Simulation summary

Task: estimate the WC result for the (001) face-centered cubic palladium surface (slab thickness = 3.9 Å) (remark: doubtful: it includes the strain energy of another functional's geometry).
Answer: surface energy σ 1.9 J/m²
When Pd (fcc, Fm-3m) is measured, the mean surface energy is 2.1 J/m².